Simulation summary

Crystal; Symmetry; Case; Functional; Remark; E_form [eV]
Si3CGe2; P3m1; neutral Si vacancy (next to 1 C), 24-atom cell, from the pure elements; r²SCAN; doubtful: it includes the strain energy of another functional's geometry; 1.9
Au-Ag-In compound AuAgIn; No. 216; neutral Ag on the Au site, pure-element reservoirs, 24-atom supercell; GGA-PBEsol; -; 0.5